Simulation summary

| Compound | Case | Theory | Minimum adsorbate–surface C–Ru distance [Å] | Minimum adsorbate–surface H–Ru distance [Å] | Longest intra-adsorbate C-C bond length [Å] | d(C–H) in the adsorbate [Å] |
|---|---|---|---|---|---|---|
| chd adsorbed on Ru(0001) precovered with 1.9 (Cp) per nm² | 1.59 nm² cell, chd: 1,3-cyclohexadiene | rev-vdW-DF2 | 2.16 | 1.92 | 1.53 | 1.15 |